We ran r2SCAN+rVV10 on the band of the torsion of OH bonded to Si (one mode per cell) at the reacting site after the step O-HfI3* + H → O-HfI2* + HI (earlier: HfI4 binds at O-H and loses I as HI) on α-cristobalite SiO2(101) with 4.9 single silanols per nm² (1.6 nm² cell) (remark: not checked against measurements; the product may have lower forms) and found that its infrared intensity (per cell, field normal to the surface) is 0.5 km/mol.